{"formula": "(010) Al2Sc3N5 surface", "sg": "Immm, orthorhombic", "case": "8.9-Å-thick slab", "xc": "PBEsol", "computed band gap [eV]": 0.64}
{"formula": "(010) GeSc2Se2Te2 surface", "sg": "Imm2, orthorhombic", "case": "11.4-Å-thick slab", "xc": "PBEsol", "surface formation energy [J/m²]": 0.29}
{"formula": "Sn4GeSi3", "sg": "Pmm2, orthorhombic", "xc": "SevenNet-l3i5+D3(BJ) (machine-learned potential)", "formation energy per atom [eV atom⁻¹]": 0.11}
{"formula": "Sn3GeO8", "sg": "Immm, orthorhombic", "case": "Sn-site Sb (Sb_Sn) (site 2 of 2), 1 in every 6 substituted", "xc": "revPBE+D3(BJ)", "remark": "doubtful: it includes the strain energy of another functional's geometry", "substitution energy E_sub [eV]": 1.50}
{"formula": "AlGaInAs3", "sg": "P3m1, trigonal", "xc": "PBEsol", "remark": "without LO-TO splitting", "highest optical phonon frequency at Γ [cm⁻¹]": 355}
{"formula": "TaNbO5", "sg": "Pmc21", "xc": "HSEsol", "computed largest energy gap near the Fermi level [eV]": 4.080, "computed E_LUMO − E_HOMO [eV]": 4.080}
{"formula": "(010) CsGeBr2Cl surface", "sg": "Cm, monoclinic", "case": "16.0-Å-thick slab", "xc": "rSCAN", "remark": "doubtful: it includes the strain energy of another functional's geometry", "surface formation energy [J/m²]": 0.09}
{"formula": "SbGaSe2Te", "sg": "R3m", "case": "sheet, 1 layer", "xc": "PBE+D4", "remark": "doubtful", "electron affinity (EA) [eV]": 4.35}
{"formula": "Ag2ReCl6", "sg": "R-3, rhombohedral", "case": "two-dimensional structure, 2 layers thick", "xc": "vdW-DF-C09", "total magnetic moment per atom [μ_B/atom]": 0.33}
{"formula": "InSiGeNbO8", "sg": "I-4m2, tetragonal", "xc": "HSE06@PBE", "computed band gap [eV]": 5.00}
{"formula": "HfSi", "case": "(10-10) thin film, around 13 Å in thickness", "xc": "RPBE", "near-Fermi-level density of states (DOS, window half-width ≈ 0.2 eV) [states/eV per atom]": 0.261}
{"formula": "(001) FeSi-type CrSi surface", "case": "4.6-Å-thick slab", "xc": "PBE", "remark": "doubtful", "⟨dNN⟩ [angstrom]": 2.262, "distance between the top and bottom atomic planes of the slab [angstrom]": 2.751, "minimum interatomic distance [angstrom]": 2.174}